r2SCAN predicts that LaIrPtAl5 (#44) has an absolute value of the nuclear quadrupole coupling constant of iridium of 19.0 MHz, a highest zero-field quadrupole resonance frequency of the Ir nuclei of 10.2 MHz, an EFG Vzz (Pt) of 3.71 ×10²¹ V/m² and a ηQ(Pt) of 0.22.

r2SCAN predicts that MgNi14Ir (#38) has an absolute value of the nuclear quadrupole coupling constant of iridium of 79.2 MHz and a highest zero-field quadrupole resonance frequency of the Ir nuclei of 43.8 MHz.